According to DFT-r2SCAN, Ta5NiGa3 in P63/mcm has a density of 13.59 g/cm³, an energy above competing phases of 89 meV/atom, a cohesive energy of 6.15 eV/atom and a states at Fermi level of 0.59 per eV per atom.
At the HSE06+D3 level, ScSmS3 in Pnma shows a density of 4.85 g/cm³ and an energy above competing phases of 21 meV/atom.